Calculated properties

When GaP:Te (F-43m, [Te] = 1.5×10²¹ cm⁻³, 6.25% of the P sublattice) (periodic neutral impurities, r2SCAN lattice of the undoped host, spin-orbit coupling neglected) is calculated with LAK on r2SCAN geometries (remark: not checked against measurements), the ΔEV on doping (host-core aligned) is -0.048 eV, the retained spectral weight at the valence band maximum (VBM) is 98 %, the VBM weight on Te is 7.2 %, the ΔEC on doping (host-core aligned) is -0.145 eV, the CBM spectral weight is 84 % and the fraction of the conduction band edge state on tellurium is 4.8 %.

When 2H-WS2 (P63/mmc) with I on 6.25% of the S sites (2.3×10²¹ cm⁻³) (bulk layered crystal, periodic array of neutral dopants, at the undoped r2SCAN+rVV10 lattice, no spin-orbit coupling) is calculated with r2SCAN on r2SCAN+rVV10 geometries (remark: not checked against measurements), the ΔEV on doping (host-core aligned) is -0.009 eV, the retained spectral weight at the valence band maximum (VBM) is 94 %, the VBM weight on I is 0.4 %, the ΔEC on doping (host-core aligned) is -0.270 eV, the CBM spectral weight is 82 % and the fraction of the conduction band edge state on iodine is 6.0 %.

When Mn-doped InAs (F-43m, 5.6×10²⁰ cm⁻³, 3.12% of In sites substituted) (regular array of uncharged dopant atoms, r2SCAN+rVV10-optimized cell of the undoped host, spin-orbit effects omitted) is calculated with LAK on r2SCAN geometries (remark: not checked against measurements), the ΔEV on doping (host-core aligned) is 0.064 eV, the retained spectral weight at the valence band maximum (VBM) is 87 %, the VBM weight on Mn is 6.7 %, the Ev(minority spin) − Ev(majority spin) is -0.247 eV, the ΔEC on doping (host-core aligned) is 0.082 eV and the CBM spectral weight is 98 %.

We ran LAK on r2SCAN geometries on Ge-doped AlSb (F-43m, 5.4×10²⁰ cm⁻³, 3.12% of Al sites substituted) (regular array of uncharged dopant atoms, r2SCAN+rVV10-optimized cell of the undoped host, spin-orbit effects omitted) (remark: not checked against measurements) and found that its ΔEV on doping (host-core aligned) is -0.016 eV, its retained spectral weight at the valence band maximum (VBM) is 99 %, its VBM weight on Ge is 0.7 %, its Ev(minority spin) − Ev(majority spin) is 0.013 eV, its ΔEC on doping (host-core aligned) is 0.013 eV and its CBM spectral weight is 83 %.

When Ti_Ge-doped rutile-type GeO2 (P42/mnm) at 4.17% Ge-site occupancy (1.5×10^21 cm^-3) (periodic neutral impurities, r2SCAN lattice of the undoped host, spin-orbit coupling neglected) is calculated with TASK on r2SCAN geometries (remark: not checked against measurements), the ΔEV on doping (host-core aligned) is -0.007 eV, the retained spectral weight at the valence band maximum (VBM) is 100 %, the VBM weight on Ti is 0.1 %, the ΔEC on doping (host-core aligned) is 0.182 eV, the CBM spectral weight is 94 % and the fraction of the conduction band edge state on titanium is 0.6 %.

When Be-doped AlP (F-43m, 7.6×10²⁰ cm⁻³, 3.12% of Al sites substituted) (periodic neutral impurities, r2SCAN lattice of the undoped host, spin-orbit coupling neglected) is calculated with LAK on r2SCAN geometries (remark: not checked against measurements), the ΔEV on doping (host-core aligned) is 0.100 eV, the retained spectral weight at the valence band maximum (VBM) is 98 %, the VBM weight on Be is 1.1 %, the ΔEC on doping (host-core aligned) is 0.078 eV, the CBM spectral weight is 100 % and the fraction of the conduction band edge state on beryllium is 0.7 %.

We ran LAK on r2SCAN+rVV10 geometries on MoSe2 (2H polytype, P63/mmc) containing 6.7×10²⁰ O atoms per cm³ on 2.08% of its Se lattice sites (bulk layered structure, periodically repeated neutral impurities, r2SCAN+rVV10 lattice of the pure host, spin-orbit coupling not included) (remark: not checked against measurements) and found that its ΔEV on doping (host-core aligned) is 0.037 eV, its retained spectral weight at the valence band maximum (VBM) is 96 %, its VBM weight on O is 1.3 %, its ΔEC on doping (host-core aligned) is 0.029 eV, its CBM spectral weight is 90 % and its fraction of the conduction band edge state on oxygen is 0.2 %.

We ran r²SCAN on Hg-doped GaAs (F-43m, 3.4×10²⁰ cm⁻³, 1.56% of Ga sites substituted) (periodic neutral impurities, r2SCAN lattice of the undoped host, spin-orbit coupling neglected) (remark: not checked against measurements) and found that its ΔEV on doping (host-core aligned) is 0.104 eV, its retained spectral weight at the valence band maximum (VBM) is 85 %, its VBM weight on Hg is 4.2 %, its ΔEC on doping (host-core aligned) is 0.022 eV, its CBM spectral weight is 99 % and its fraction of the conduction band edge state on mercury is 0.3 %.